Formula & System & Method & Remark & Result \\
\hline
silicon at the coincidence-lattice interface of iridium (111) with the titanium-terminated (111) face of TiN & most stable site, one solute atom per 1.02 nm², matched at 16:13 surface cells, rotated by 13.9°, TiN strained by 0.8% and 0.8% & DFT-r2SCAN & an idealized interface, with no sites tried inside the TiN & shortest Si-Ir distance from the solute 2.66 Å; QTAIM charge of the Si solute 0.89 e; m_Hirshfeld of the Si solute 0.00 Bohr magnetons; V_Voronoi of the Si solute 14.2 Å³ \\
Si substituting for Al at the metastable form of the coincidence interface of IrAl(110) with O-terminated α-quartz SiO2(0001) & most stable site, one solute atom per 1.27 nm², matched at 10:6 surface cells, rotated by 0°, SiO2 strained by 1.4% and -0.6% & DFT-r2SCAN & an idealized interface, with no sites tried inside the SiO2; the partner has distorted; the clean interface may be only metastable; the host has moments that may be an artifact & shortest Si-Ir distance from the solute 2.43 Å; shortest Si-Al distance from the solute 2.95 Å; QTAIM charge of the Si solute 1.14 e; V_Voronoi of the Si solute 16.2 Å³ \\
Si-doped Σ9 (114)[1-10] symmetric tilt grain boundary of fcc Ir & most stable site, one solute atom per 1.25 nm² & DFT-r2SCAN & - & shortest Si-Ir distance from the solute 2.43 Å; QTAIM charge of the Si solute 1.28 e; V_Voronoi of the Si solute 14.7 Å³ \\